When Br5Cd2K in P21/m is calculated with r2SCAN+rVV10, the lowest zone-centre optical mode frequency is 28 cm⁻¹ and the maximum phonon frequency ω_max at Γ (with NAC) is 230 cm⁻¹.
When CsGdZnO3 in Cmcm is calculated with DFT (r2SCAN), the lowest zone-centre optical mode frequency is 23 cm⁻¹.